Computed values

1. solid Sn(Me)Cl3, molecular crystal, space group Pna21: PBE0-D4//rev-vdW-DF2 (remark: the same calculation in rev-vdW-DF2 missed its lab check on differences between like compounds; melting and decomposition are ignored; this method overstates metal-organics' vapor pressures, on average over tenfold) log10 of the -25 °C saturation vapor pressure in Pa 0.2, log10 of the 25 °C saturation vapor pressure in Pa 2.6, log10 of the 75 °C saturation vapor pressure in Pa 4.3, sublimation temperature at 1 Torr vapor pressure 287 K
2. solid Hf(C9H27Si4)(NMe2)3 (C9H27Si4 has SMILES C[Si](C)(C)[Si-]([Si](C)(C)C)[Si](C)(C)C), molecular crystal, space group R3c, Z = 2 in the primitive cell: r2SCAN-D4//rev-vdW-DF2 (remark: the same calculation in rev-vdW-DF2 missed its lab check on differences between like compounds; melting and decomposition are ignored; this method overstates metal-organics' vapor pressures, on average over tenfold) log10 of the 25 °C saturation vapor pressure in Pa -2.8, log10 of the 125 °C saturation vapor pressure in Pa 2.3, log10 of the 175 °C saturation vapor pressure in Pa 4.0, log10 of the 225 °C saturation vapor pressure in Pa 5.4, sublimation temperature at 1 Torr vapor pressure 393 K
3. SbI3 in the solid state, molecular crystal, space group R-3, Z = 2 in the primitive cell: r2SCAN+rVV10//rev-vdW-DF2 (remark: the same calculation in rev-vdW-DF2 missed its lab check on differences between like compounds; melting and decomposition are ignored; the crystal's bond lengths may be wrong, to judge by measurements; the molecule's bonding changes as it leaves the crystal) log10 of the 25 °C saturation vapor pressure in Pa -3.6, log10 of the 200 °C saturation vapor pressure in Pa 3.1, log10 of the 250 °C saturation vapor pressure in Pa 4.2, log10 of the 300 °C saturation vapor pressure in Pa 5.0, sublimation temperature at 1 Torr vapor pressure 436 K
4. solid C3H9NOSi (SMILES CC(C)=NO[SiH3]), molecular crystal, space group P21/c, Z = 4 in the primitive cell: r2SCAN-D4//rev-vdW-DF2 (remark: the same calculation in rev-vdW-DF2 missed its lab check on differences between like compounds; melting and decomposition are ignored) log10 of the -75 °C saturation vapor pressure in Pa 1.0, log10 of the -25 °C saturation vapor pressure in Pa 4.0, log10 of the 25 °C saturation vapor pressure in Pa 5.9, sublimation temperature at 1 Torr vapor pressure 215 K
5. solid Zn2(C6H14NO)2(Et)2 (C6H14NO has SMILES CC([O-])CCN(C)C), molecular crystal, space group P-1, 2 formula units per primitive cell: PBE0-D4//rev-vdW-DF2 (remark: the same calculation in rev-vdW-DF2 missed its lab check on differences between like compounds; melting and decomposition are ignored; this method overstates metal-organics' vapor pressures, on average over tenfold; the volume may be wrong, to judge by measurements) log10 of the 25 °C saturation vapor pressure in Pa -1.4, log10 of the 125 °C saturation vapor pressure in Pa 3.5, log10 of the 175 °C saturation vapor pressure in Pa 5.1, log10 of the 225 °C saturation vapor pressure in Pa 6.3, sublimation temperature at 1 Torr vapor pressure 364 K
6. solid Sn(PMe3)2Cl4, molecular crystal, space group P21/c, 2 formula units per primitive cell: rev-vdW-DF2 (remark: this method missed its lab check on differences between like compounds; melting and decomposition are ignored; this method overstates metal-organics' vapor pressures, on average over tenfold; a very soft mode may overstate the entropy and pressure; this functional's sublimation energies depend on the pseudopotentials) log10 of the 25 °C saturation vapor pressure in Pa -9.3, log10 of the 200 °C saturation vapor pressure in Pa 0.5, log10 of the 250 °C saturation vapor pressure in Pa 2.1, log10 of the 300 °C saturation vapor pressure in Pa 3.4, sublimation temperature at 1 Torr vapor pressure 523 K
7. Cu(OAc) in the solid state, chain-like P21/m structure with a 4-formula-unit primitive cell: rev-vdW-DF2 (remark: this method missed its lab check on differences between like compounds; melting and decomposition are ignored; this method overstates metal-organics' vapor pressures, on average over tenfold; a free molecule has an imaginary mode; this functional's sublimation energies depend on the pseudopotentials) log10 of the 25 °C saturation vapor pressure in Pa -5.8, log10 of the 150 °C saturation vapor pressure in Pa 0.5, log10 of the 200 °C saturation vapor pressure in Pa 2.1, log10 of the 250 °C saturation vapor pressure in Pa 3.3, sublimation temperature at 1 Torr vapor pressure 475 K
8. solid Ga3(NMe2)3H6, molecular crystal, space group P21/c, Z = 4 in the primitive cell: r2SCAN+rVV10//rev-vdW-DF2 (remark: the same calculation in rev-vdW-DF2 missed its lab check on differences between like compounds; melting and decomposition are ignored) log10 of the 25 °C saturation vapor pressure in Pa -1.0, log10 of the 75 °C saturation vapor pressure in Pa 1.2, log10 of the 125 °C saturation vapor pressure in Pa 2.9, sublimation temperature at 1 Torr vapor pressure 373 K